Calculated properties

[PBE0-D3(BJ)/SMD//B3LYP-D4 with no outer waters] the aqueous conversion of [MoF2(OH)4]²⁻ (octahedral, triplet) to [MoOF2(OH)2]²⁻ (trigonal bipyramidal, singlet), balanced by liquid water (remark: not checked against measurements): standard free energy change ΔG° at 25 °C = 41.7 kJ/mol
[PBE0-D3(BJ)/SMD//B3LYP-D4 with no outer waters] aqueous conversion of [Hf(H3SiO4)2(OH)2(H2O)2] (octahedral, singlet, ligand bound by 2 O, protonated at O ×6) to [Hf(H3SiO4)2(OH)2(H2O)] (trigonal bipyramidal, singlet, ligand bound by 2 O, protonated at O ×6), balanced by liquid water; ligand, in any protonation state: silicate (remark: not checked against measurements): standard free energy change ΔG° at 25 °C = 16.4 kJ/mol
[LC-ωPBE-D3(BJ)/SMD//B3LYP-D4 with no outer waters] the aqueous conversion of [Ni(C2H8N2)(OH)(H2O)3]⁺ (octahedral, triplet, ligand bound by 2 amine N) to [Ni(C2H8N2)(OH)(H2O)]⁺ (square planar, singlet, ligand bound by 2 amine N), balanced by liquid water; ligand, in any protonation state: ethylenediamine (remark: not checked against measurements): standard free energy change ΔG° at 25 °C = 9.9 kJ/mol
[PBE0-D3(BJ)/SMD//B3LYP-D4 with no outer waters] the aqueous conversion of [Zn(C3H4N2)(H2O)5]²⁺ (octahedral, singlet, ligand bound by 1 ring N, protonated at ring N) to [Zn(C3H4N2)(H2O)4]²⁺ (trigonal bipyramidal, singlet, ligand bound by 1 ring N, protonated at ring N), balanced by liquid water; ligand, in any protonation state: imidazole (remark: not checked against measurements): standard free energy change ΔG° at 25 °C = -2.7 kJ/mol
[ωB97M-V/SMD//B3LYP-D4 with 12 explicit outer waters and a learned potential's vibrations] the aqueous conversion of [Bi(C2H5NO2)(OH)(H2O)3]²⁺ (pentagonal pyramidal, singlet, ligand bound by 2 carboxyl O, protonated at amine N) to [Bi(C2H4NO2)(H2O)5]²⁺ (pentagonal bipyramidal, singlet, ligand bound by 1 amine N and 1 carboxyl O), balanced by liquid water; ligand, in any protonation state: glycinate (remark: not checked against measurements; unsure by about 10 kJ/mol): standard free energy change ΔG° at 25 °C = 3.0 kJ/mol
[r2SCAN-D4/SMD//B3LYP-D4 with no outer waters] aqueous conversion of C5H8O2 (singlet, protonated at C) to C5H8O2 (singlet, closed by a hydrogen bond from an acidic OH to another of its oxygens, protonated at carbonyl O), ligand, in any protonation state: acetylacetonate (remark: not checked against measurements): standard free energy change ΔG° at 25 °C = -13.5 kJ/mol
[LC-ωPBE-D3(BJ)/SMD//B3LYP-D4 with no outer waters] aqueous conversion of [Zn(NH3)3(H2O)3]²⁺ (distorted octahedral, singlet) to [Zn(NH3)3(H2O)]²⁺ (tetrahedral, singlet), H₂O(l) used to balance the equation (remark: not checked against measurements): standard free energy change ΔG° at 25 °C = -33.1 kJ/mol
[r2SCAN-D4/SMD//B3LYP-D4 with no outer waters] the aqueous conversion of [Cu(SO4)2(H2O)4]²⁻ (octahedral, doublet, ligand bound by 2 sulfuryl O) to [Cu(SO4)2(H2O)2]²⁻ (square pyramidal, doublet, ligand bound by 3 sulfuryl O), balanced by liquid water; ligand, in any protonation state: sulfate (remark: not checked against measurements): standard free energy change ΔG° at 25 °C = -8.1 kJ/mol
[PBE0-D3(BJ)/SMD//B3LYP-D4 with no outer waters] aqueous conversion of [Hf(SO4)(OH)2(H2O)3] (distorted octahedral, singlet, ligand bound by 1 sulfuryl O) to [Hf(SO4)(OH)2(H2O)4] (dodecahedral, singlet, ligand bound by 2 sulfuryl O), balanced by liquid water; ligand, in any protonation state: sulfate (remark: not checked against measurements): standard free energy change ΔG° at 25 °C = 26.9 kJ/mol
[ωB97M-V/SMD//B3LYP-D4 with no outer waters] aqueous conversion of [Ce(NH2OH)(H2O)7]³⁺ (dodecahedral, doublet, ligand bound by 1 O on N, protonated at amine N) to [Ce(NH2OH)(H2O)8]³⁺ (capped square antiprismatic, doublet, ligand bound by 1 O on N, protonated at amine N), balanced by liquid water; ligand, in any protonation state: hydroxylamine (remark: not checked against measurements): standard free energy change ΔG° at 25 °C = -4.0 kJ/mol
[PBE0-D3(BJ)/SMD//B3LYP-D4 with no outer waters] aqueous conversion of [TiOF3(OH)]²⁻ (distorted square pyramidal, singlet) to [TiF3(OH)3]²⁻ (octahedral, singlet), H₂O(l) used to balance the equation (remark: not checked against measurements): standard free energy change ΔG° at 25 °C = 22.2 kJ/mol
[PBE0-D3(BJ)/SMD//B3LYP-D4 with no outer waters] the aqueous conversion of [Hf(C2H5O7P2)(OH)(H2O)3] (pentagonal bipyramidal, singlet, ligand bound by 3 phosphoryl O, protonated at alcohol O and phosphoryl O) to [Hf(C2H5O7P2)(OH)(H2O)4] (dodecahedral, singlet, ligand bound by 3 phosphoryl O, protonated at alcohol O and phosphoryl O), balanced by liquid water; ligand, in any protonation state: 1-hydroxyethane-1,1-diphosphonate (remark: not checked against measurements): standard free energy change ΔG° at 25 °C = 11.1 kJ/mol
[LC-ωPBE-D3(BJ)/SMD//B3LYP-D4 with no outer waters] aqueous conversion of [Ce(H3SiO4)(OH)(H2O)6]⁺ (square antiprismatic, doublet, ligand bound by 1 O, protonated at O ×3) to [Ce(H3SiO4)(OH)(H2O)5]⁺ (capped trigonal prismatic, doublet, ligand bound by 1 O, protonated at O ×3), balanced by liquid water; ligand, in any protonation state: silicate (remark: not checked against measurements): standard free energy change ΔG° at 25 °C = 4.4 kJ/mol
[ωB97M-V/SMD//B3LYP-D4 with 12 explicit outer waters and a learned potential's vibrations] aqueous conversion of [In(H3SiO4)(H2O)5]²⁺ (octahedral, singlet, ligand bound by 1 O, protonated at O ×3) to [In(H3SiO4)(H2O)6]²⁺ (pentagonal bipyramidal, singlet, ligand bound by 1 O, protonated at O ×3), balanced by liquid water; ligand, in any protonation state: silicate (remark: not checked against measurements; unsure by about 10 kJ/mol): standard free energy change ΔG° at 25 °C = 26.0 kJ/mol
[ωB97M-V/SMD//B3LYP-D4 with no outer waters] aqueous conversion of [Fe(CH3N5)(OH)2(H2O)3]⁺ (distorted octahedral, sextet, ligand bound by 1 ring N, protonated at ring N) to [Fe(CH3N5)(OH)2(H2O)2]⁺ (square pyramidal, sextet, ligand bound by 1 ring N, protonated at ring N), balanced by liquid water; ligand, in any protonation state: 5-aminotetrazolate (remark: not checked against measurements): standard free energy change ΔG° at 25 °C = 10.1 kJ/mol
[ωB97M-V/SMD//B3LYP-D4 with 12 explicit outer waters and a learned potential's vibrations] the aqueous conversion of [In(C2H6O7P2)(OH)(H2O)3] (octahedral, singlet, ligand bound by 2 phosphoryl O, protonated at alcohol O and phosphoryl O ×2) to [In(C2H6O7P2)(OH)(H2O)4] (octahedral, singlet, ligand bound by 1 phosphoryl O, protonated at alcohol O and phosphoryl O ×2), balanced by liquid water; ligand, in any protonation state: 1-hydroxyethane-1,1-diphosphonate (remark: not checked against measurements; unsure by about 10 kJ/mol): standard free energy change ΔG° at 25 °C = 3.0 kJ/mol